DFT results

ωB97M-V/SMD//B3LYP-D4 predicts that the first intermediate of hydrolysis of the Si-O bond of the SiO2 cluster model Si(OH)3-OSi(OH)2F in water (3 further explicit waters, in pure water, associative path; at this point: adduct) has a Si-O Wiberg bond order (bond to the leaving group) of 0.66, a q_IAO(central Si) of 1.90 e and a charge of the departing O atom in the intrinsic atomic orbital basis of -1.02 e.
LAK on r2SCAN geometries gives an O atom (neighbours In at 2.03 Å (which has 5 O), In at 2.07 Å (6 O), In at 2.14 Å (6 O); 3.11 Å from the defect) at an O vacancy with one H 4.2 Å away (charge +1; as H on metal; the missing O was bonded to 3 In and 1 Zn; the metals nearest to the vacant site are In at 2.0 Å, In at 2.3 Å, In at 2.5 Å, Zn at 2.6 Å and Zn at 2.6 Å) in amorphous In-Zn oxide (In:Zn = 1:1) (remark: such values missed their lab check; a learned potential made the glass) an oxygen-17 quadrupolar coupling C_Q of 4.88 MHz and an EFG tensor asymmetry of 0.59.
HSE06 at r2SCAN's lattice predicts that the N_O–Ti_Zr complex in monoclinic ZrO2 (charge +4, at a 3-fold site of O, C1 symmetry, local vibrational mode: the highest of 2, mainly a stretch of O-N) (remark: its lab check passed, but had no case like this) has an ω_harm of 1222 cm-1.
r2SCAN gives an O atom (bonded to 3 Ga; 2.66 Å from the defect) at an O vacancy (charge 0; the missing O was bonded to 4 Ga; nearest metals Ga at 1.2 Å, Ga at 1.7 Å, Ga at 2.2 Å, Ga at 2.5 Å and Ga at 3.5 Å) in amorphous Ga2O3 (remark: not checked against measurements; a learned potential made the glass; with the core hole its sign may differ) an initial-state O 1s core-level binding energy shift relative to the O average in the defect-free film of -0.19 eV and an initial-state ΔBE(O 1s) vs. the same atom without the defect of 0.09 eV.
r2SCAN with HSE06 band edges predicts that P_i in zinc-blende ZnS (best-case growth conditions for incorporation, μ_P = 0 eV with the elemental standard state as zero) (remark: a lower state may be missing; an unsure finite-size correction; not checked against measurements) has a charge-state +3 formation energy (EF at the VB maximum) of 1.42 eV.
rev-vdW-DF2 predicts that an ordered monolayer of the alcohol C10H5F17O (R-OH → RO* + H*, R = 1H,1H,2H,2H-perfluorodecyl, H* on a surface anion) on unpassivated (110) face of rutile-structured SnO2 (packing density 1.86 molecules/nm², 2 per supercell) (remark: this kind of calculation missed its lab check; sensitive to the slab's thickness) has a coating thickness t (highest atom of the surface before coating to highest atom of the monolayer, H ignored) of 8.0 Å.
PBE0-D3(BJ) on r2SCAN+rVV10 geometries predicts that the reaction Si-O + HCl → Si-Cl + H-O of one molecule with one Si-O bond in glassy HfSiO4 (single site chosen for a low-energy product: bond length 1.6 Å, Si under attack with 4 O neighbors, departing O with 2 Si neighbors and a bond angle of 130°) (remark: a learned potential made the glass) has a calculated zone-centre energy gap of the cell prior to the molecule's arrival of 6.72 eV.
HSE06 (partly with r2SCAN force constants) + T-matrix and Boltzmann transport gives Ge_Zn in zinc selenide (ZnSe) (defect charge +2, carrier-phonon scattering not included) (remark: the same calculation in r2SCAN missed its lab check on dopants that give free carriers; the defect's scattering is probably a little low; the change in the bonds probably reaches beyond the atoms calculated) a concentration of defects at which the phonon thermal conductivity at 300 K falls by 10% of 3.4e+19 cm^-3 and a concentration of defects at which the phonon thermal conductivity at 300 K falls by 50% of 6.1e+20 cm^-3.
ωB97M-V//ωB97X-D3(BJ) gives the exchange reaction HfH3(CH3O)(g) + SiH4(g) → HfH4(g) + SiH3OCH3(g) (remark: not checked against measurements; the saddle lies below the separated products) an enthalpy of activation at 298 K (singlet pathway, from separated reactants) of 69.9 kJ/mol.
r2SCAN gives a Ga atom (bonded to 4 O; 3.42 Å from the defect) at an O vacancy holding one H (charge +1; as H on metal; the missing O was bonded to 1 Ga and 3 Zn; nearest metals Ga at 1.8 Å, Zn at 2.0 Å, Zn at 2.3 Å, Zn at 2.8 Å and Ga at 3.4 Å) in amorphous In-Ga-Zn oxide (In:Ga:Zn = 1:3:6) (remark: such values missed their lab check; a learned potential made the glass; the sign means little, as η is near 1) a ⁷¹Ga quadrupolar coupling constant C_Q of -7.6 MHz and an EFG tensor asymmetry of 0.99.
harmonic transition-state theory on r2SCAN+rVV10//rev-vdW-DF2 predicts that the step Rh(1,3-CHD)* ⟶ Rh(cyclo[CH2CHCHCHCHCH])* + H* on the (211) surface of Rh (chd: 1,3-cyclohexadiene) (remark: the same calculation in rev-vdW-DF2 missed its lab check on barriers; an adsorbate's ring lies on the surface, and has nearly left its metal; the slab's lower magnetic state isn't used) has a log10 of the reverse rate coefficient in s⁻¹ per surface site at 300 °C, for unit coverages of the reacting species of 5.7.
optB88-vdW on rev-vdW-DF2 geometries gives an ordered monolayer of the carboxylic acid C7HF5O2 (R-COOH → RCOO* + ½ H2, R = pentafluorophenyl) on (0001) face of bare cobalt (packing density 3.17 molecules/nm², 2 per supercell) (remark: not checked against measurements; uncertain by about 0.2 μB) an adsorption-induced change in the spin magnetic moment of the ferromagnetic slab of -0.1 μB per molecule.
ωB97X-D3(BJ) gives gaseous Ti(HCOO)(CH3)Cp2 an electric dipole moment of 3.33 D.
r2SCAN+rVV10//rev-vdW-DF2 gives the reaction Cu(dmap)* → Cu* + dmap* on Al/Cu-terminated θ-CuAl2(101) (dmap: 1-dimethylamino-2-propoxide) (remark: the same calculation in rev-vdW-DF2 missed its lab check) a forward activation barrier from the adsorbed reactant of 0.52 eV.
PBEsol on HSE06 geometries predicts that Hg on Ga's site in wurtzite GaN (space group P63mc) (charge 0, spin 1/2, about Cs symmetry, nucleus: Ga with 4 N at 1.92 to 1.96 Å, 5.18 Å from the atom with the most spin, mean of 2 alike) (remark: the isotropic part lacks core polarization) has an isotropic hyperfine parameter a(⁶⁹Ga) of -9.18 MHz and an axial hyperfine coupling constant b of ⁶⁹Ga (with A∥ = a + 2b) of 2.49 MHz.
HSE06 on r2SCAN geometries gives an In atom (bonded to 5 O; 2.88 Å from the defect) at interstitial H (charge +1; as a hydroxyl; nearest metals Zn at 2.3 Å, Ga at 2.5 Å, Ga at 2.6 Å, In at 2.6 Å and In at 2.9 Å) in amorphous In-Ga-Zn oxide (In:Ga:Zn = 2:1:3) (remark: such values missed their lab check, which had only other elements; a learned potential made the glass) a quadrupole coupling constant C_Q of ¹¹⁵In of 96 MHz.
transition-state theory on rev-vdW-DF2//r2SCAN+rVV10 gives the ligand transfer F* + Ga(CH3)3 → CH3* + GaF(CH3)2, which hands CH3 to a top Si atom (originally bonded to 3 O and 1 F) on amorphous SiO2 with 4.1 F per nm² (1.45 nm² cell) (remark: r2SCAN+rVV10 missed its lab check on barriers; one patch of a glass that a learned potential made; the surface is metastable, as it has a lower form) a log10 of the reaction rate per free site (s⁻¹) from the gas at 1 Torr and 150 °C of -11.9, a log10 of the reaction rate per free site (s⁻¹) from the gas at 1 Torr and 250 °C of -9.8, a log10 of the reaction rate per free site (s⁻¹) from the gas at 1 Torr and 350 °C of -8.4, a log10 of the rate constant (s⁻¹) from the adsorbed state at 150 °C of -5.6, a log10 of the rate constant (s⁻¹) from the adsorbed state at 250 °C of -2.5 and a log10 of the rate constant (s⁻¹) from the adsorbed state at 350 °C of -0.5.
HSE06 on r2SCAN geometries predicts that a Zn atom (bonded to 3 O; to 4 O without the defect; 2.57 Å from the defect) at an O vacancy holding one H (charge +1; as H on metal; the missing O was bonded to 3 In and 1 Zn; nearest metals In at 2.1 Å, In at 2.2 Å, Zn at 2.6 Å, In at 2.7 Å and Zn at 2.9 Å) in amorphous In-Ga-Zn-O (In:Ga:Zn = 3:1:1) (remark: such values missed their lab check; a learned potential made the glass) has a C_Q(⁶⁷Zn) of 47.3 MHz.
HSE06 predicts that Mg on In's site next to Zn on In's site in bixbyite In2O3 (space group Ia-3) (in its lowest form at each charge) (remark: the pair may not be bound; not checked against measurements) has a V_rel (q = -2, EF = VBM) of -5.7 Å^3, a relaxation volume for q = -2, EF at the CBM of -17.6 Å^3, a biaxial strain coefficient of the defect formation energy ((001) plane, tensile positive), lowest value over all orientations, charge state -2, Fermi energy at the valence-band edge of 60 meV/%, an upper bound over defect orientations of the formation energy change per unit tensile biaxial strain in the (001) plane, charge -2, Fermi level at VBM of 65 meV/%, a minimum ∂E_form/∂ε over orientations, uniaxial tension along [110] with lateral relaxation, charge state -2, Fermi level at Ev of 16 meV/% and a max. dE_f/dε over orientations (uniaxial stress ∥ [110], tensile ε > 0, q = -2, EF = E_VBM) of 27 meV/%.
RPBE predicts that interstitial O next to a vacancy of Sc in ScSi (space group Cmcm) (in a hole beside the vacant site) (remark: not checked against measurements) has an E_f − E_f,min for O sites, Sc-rich limit bounded by zero native defect formation energy of 5.32 eV, an E_f − E_f,min for O sites, Si-rich limit bounded by zero native defect formation energy of 0.72 eV and a defect formation energy relative to the lowest-energy O site, with chemical potentials halfway between their extremes of 2.35 eV.
r2SCAN on HSE06 geometries gives Ge on Y's site next to Zr on Y's site in cubic Y2O3 (space group Ia-3) (charge +1, spin 1/2, on the Y site with 6 O at a mean 2.28 Å and the Y site with 6 O at a mean 2.28 Å, about C1 symmetry, nucleus: Ge with 3 O at 1.84 to 1.90 Å, part of the defect and with the most spin) (remark: this charge is never the stable one; the isotropic part lacks core polarization) an isotropic ⁷³Ge hyperfine constant of -825 MHz and a uniaxial part (A∥ − A_iso)/2 of the Ge-73 hyperfine tensor of -15.7 MHz.
LAK on r2SCAN geometries predicts that a Zn atom (bonded to 4 O at 1.91 to 2.02 Å) in non-crystalline In-Zn oxide of metal composition In:Zn = 1:5 (pristine, quenched model 5) (remark: such values missed their lab check; a learned potential made the glass) has a C_Q(⁶⁷Zn) of -15.8 MHz.
r2SCAN predicts that V_Si near the Si3N4/Si(111) interface (Si side of interface 1, 4.6 Å in, site bound to 4 Si) (remark: one site in one model; a nearby site is lower; a lower state of another sort isn't counted; the same calculation in HSE06 missed its lab check) has an energy of the 0/-1 charge transition level above the valence-band maximum of silicon of 0.58 eV.
r2SCAN molecular dynamics predicts that one impact of a neutral 50 eV Ar atom on silicon (100) (clean p(2×2) buckled-dimer starting surface, added fluorine coverage 13.5 nm⁻²) (normal incidence at 0 K, aimed 0.1 Å off the highest Si, the path missing an F 0.8 Å above the top by 1.30 Å and a second F 0.6 Å above the top by 1.50 Å) (remark: one trajectory, not a mean) has a projectile–F distance of closest approach of 1.67 Å, a projectile–Si distance of closest approach of 1.36 Å, a maximum Si recoil energy in the slab of 24.00 eV and a maximum F recoil energy in the slab of 6.67 eV.